formula	system	method	remark	isotropic hyperfine constant a(²⁹Si) [MHz]	A_dip(²⁹Si) (A∥ = A_iso + 2A_dip) [MHz]
beta-N4Si3	Mn atom occupying a Si lattice site (Mn_Si), charge 0, spin 3/2, about Cs symmetry, nucleus: Si with 4 N at 1.72 to 1.73 Å, 3.03 Å from the atom with the most spin	r2SCAN on HSE06 geometries	the isotropic part lacks core polarization	-4.12	-0.72